First-principles data

LDA gives neutral Se on the Ge site (Se_Ge) (site 2 of 2) in ordered GeSb₂Se₀.₅Te₃.₅ [P1] (pure-element reservoirs, 28-atom supercell) (remark: doubtful: it includes the strain energy of another functional's geometry) an energy of formation of 0.72 eV.
SevenNet-l3i5 (machine-learned potential) predicts that a neutral Sn-site vacancy (V_Sn) in TaSnS₂ [P6₃/mmc] (pure-element reservoirs, 32-atom supercell) has an energy of formation of 0.36 eV.
SevenNet-l3i5 (machine-learned potential) gives a neutral Si-site vacancy (V_Si) (site 5 of 8) in ordered Sn₀.₂Si₀.₈ [Cm] (Si-rich limit, 30-atom supercell) an energy of formation of 2.82 eV.
MACE-MPA-0 (machine-learned potential) predicts that a neutral Co vacancy in B20 CoSi [P213] (32-atom cell, Si-rich) has an energy of formation of 0.29 eV.
MACE-MPA-0 (machine-learned potential) predicts that a neutral Se-site vacancy (V_Se) (next to 2 Mo and 1 Nb) in ordered NbW₀.₅Mo₀.₅Se₄ [Pmm2] (pure-element reservoirs, 24-atom supercell) (remark: doubtful: it includes the strain energy of another functional's geometry) has an energy of formation of 2.50 eV.
RPBE predicts that a neutral N-site vacancy (V_N) in Ga₃NO₃ [R3̄m] (pure-element reservoirs, 28-atom supercell) (remark: doubtful: it includes the strain energy of another functional's geometry) has an energy of formation of 3.05 eV.
GGA-PBEsol gives a neutral N vacancy in TaWCN [Pmm2] (32-atom cell, from the pure elements) an energy of formation of 4.45 eV.
GGA-PBEsol gives a neutral Cl vacancy (site 1 of 2) in a sheet of Sc4COCl4 (20-atom cell, from the pure elements) an energy of formation of 4.04 eV.
GGA-PBE gives a neutral Ge-site vacancy (V_Ge) in Si₄GeC₃ [P4̄3m] (pure-element reservoirs, 32-atom supercell) (remark: doubtful) an energy of formation of 1.04 eV.
r²SCAN predicts that a neutral Se vacancy (site 3 of 5) in Cd6Se5Te [P1] (24-atom cell, from the pure elements) has an energy of formation of 2.93 eV.
GGA-PBE predicts that a neutral Ga-site vacancy (V_Ga) (next to 2 Bi and 2 P) in Ga₃P₂Bi [I4̄m2] (pure-element reservoirs, 30-atom supercell) has an energy of formation of 0.80 eV.
PET-OMat-S (machine-learned potential) predicts that a neutral Se-site vacancy (V_Se) in PdSeS [P2₁/c] (pure-element reservoirs, 24-atom supercell) (remark: doubtful: it includes the strain energy of another functional's geometry) has an energy of formation of 1.33 eV.
PET-OMAD-S (machine-learned potential) predicts that a neutral Ta vacancy (6-fold site) in TaN [P-62m] (36-atom cell, Ta-rich) has an energy of formation of 3.72 eV.
GGA-PBE predicts that a neutral Sb vacancy in rock-salt LaSb [Fm-3m] (32-atom cell, La-rich) has an energy of formation of 0.46 eV.
GGA-PBEsol gives a neutral P vacancy in TaNbAsP [Imm2] (36-atom cell, from the pure elements) an energy of formation of 4.74 eV.
PET-OMAD-S (machine-learned potential) predicts that a neutral N interstitial defect (Nᵢ) in CuGeAs [F4̄3m] (pure-element reservoirs, 24-atom supercell) has an energy of formation of 1.28 eV.
GGA-PBE predicts that a neutral N self-interstitial (Nᵢ) in trigermanium tetranitride (Ge₃N₄) [P31c] (N-rich limit, 28-atom supercell) (remark: doubtful: it includes the strain energy of another functional's geometry) has an energy of formation of 3.90 eV.
GGA-PBE predicts that neutral P on the Ga site (P_Ga) (site 1 of 3) in ordered In₀.₅Ga₀.₅P [P3m1] (pure-element reservoirs, 36-atom supercell) (remark: doubtful) has an energy of formation of 2.45 eV.
LDA gives a neutral As-site vacancy (V_As) (8-fold site) in zirconium diarsenide (ZrAs₂) [Pnma] (As-rich limit, 24-atom supercell) an energy of formation of 1.40 eV.
PET-MAD-S 1.6 (machine-learned potential) gives neutral C on the Si site (C_Si) (site 2 of 6) in ordered Ge₀.₅Si₃Sn₀.₅C₃ [Cm] (pure-element reservoirs, 42-atom supercell) an energy of formation of 3.47 eV.
LDA gives a neutral Li interstitial defect (Liᵢ) in Al₃PAs₂ [C222] (pure-element reservoirs, 24-atom supercell) (remark: doubtful: it includes the strain energy of another functional's geometry) an energy of formation of 0.07 eV.
MACE-MPA-0 (machine-learned potential) predicts that a neutral Mn-site vacancy (V_Mn) in MnZn [Pm3̄m] (Zn-rich limit, 32-atom supercell) has an energy of formation of 0.59 eV.
r²SCAN predicts that a neutral O interstitial defect (Oᵢ) in tungsten mononitride (WN) [P6₃mc] (N-rich limit, 36-atom supercell) (remark: doubtful: it includes the strain energy of another functional's geometry) has an energy of formation of -1.74 eV.
MACE-MPA-0 (machine-learned potential) gives a neutral C-site vacancy (V_C) in MgCu₂ZrC₂ [P4/mmm] (pure-element reservoirs, 24-atom supercell) an energy of formation of -0.30 eV.
GGA-PBEsol gives a neutral Ag self-interstitial (Agᵢ) in 2H-metallic silver (pure-element reservoirs, 36-atom supercell) an energy of formation of 3.75 eV.
rSCAN gives neutral Al on the Ga site (Al_Ga) in GaAl₅N₆ [P3m1] (pure-element reservoirs, 48-atom supercell) (remark: doubtful: it includes the strain energy of another functional's geometry) an energy of formation of -2.05 eV.
GGA-PBE gives a neutral As-site vacancy (V_As) (site 2 of 3) in ordered InP₀.₅As₀.₅ [Pm] (pure-element reservoirs, 24-atom supercell) (remark: doubtful: it includes the strain energy of another functional's geometry) an energy of formation of 1.83 eV.
PET-OMat-S (machine-learned potential) gives a neutral S vacancy in Ba2Li2CS [P-6m2] (24-atom cell, from the pure elements) an energy of formation of 4.49 eV.
r2SCAN+D3(BJ) gives a neutral Zr-site vacancy (V_Zr) in ZrTi₂N₃ [I4/mmm] (pure-element reservoirs, 30-atom supercell) an energy of formation of 3.37 eV.
PET-OMat-S (machine-learned potential) predicts that a neutral Pb-site vacancy (V_Pb) in ordered PbS₀.₅Se₀.₅ [R3̄m] (pure-element reservoirs, 28-atom supercell) has an energy of formation of 1.85 eV.
GGA-PBEsol gives a neutral Al-on-Pt antisite in Mo6PtAl [Pm-3] (32-atom cell, from the pure elements) an energy of formation of 0.11 eV.
GGA-PBEsol predicts that a neutral As-site vacancy (V_As) (site 3 of 3) in ordered AlP₀.₄As₀.₆ [R3m] (pure-element reservoirs, 40-atom supercell) has an energy of formation of 3.70 eV.